{"formula": "Li2PdBr6", "sg": "R-3", "xc": "PET-OMat-S+D3(BJ) (machine-learned potential)", "lowest zone-center optical phonon frequency (negative if imaginary) [cm-1]": 73.02}
{"formula": "TaSbO5", "sg": "Pmc21", "xc": "PET-OMat-S (machine-learned potential)", "remark": "doubtful", "lowest zone-center optical phonon frequency (negative if imaginary) [cm-1]": 22.69}
{"formula": "HfZrTi2Fe2Ru2", "sg": "P-4m2", "xc": "DFT-r2SCAN", "lowest zone-center optical phonon frequency (negative if imaginary) [cm-1]": 108.2}
{"formula": "CdZn5S5Se", "sg": "P3m1", "xc": "Stillinger-Weber (force field)", "lowest zone-center optical phonon frequency (negative if imaginary) [cm-1]": 42.22}
{"formula": "Ca3Mg3In2Ga", "sg": "P-62m", "xc": "DFT-PBEsol", "lowest zone-center optical phonon frequency (negative if imaginary) [cm-1]": 82.10}
{"formula": "Pb3AsClBr2", "sg": "P4/mmm", "xc": "DFT-PBEsol", "lowest zone-center optical phonon frequency (negative if imaginary) [cm-1]": -82.77}
{"formula": "MoCoCu2", "sg": "P4/mmm", "xc": "EAM (force field)", "lowest zone-center optical phonon frequency (negative if imaginary) [cm-1]": 138.6}
{"formula": "Fe4Rh5Zn", "sg": "P4/mmm", "xc": "MACE-MPA-0 (machine-learned potential)", "lowest zone-center optical phonon frequency (negative if imaginary) [cm-1]": 68.39}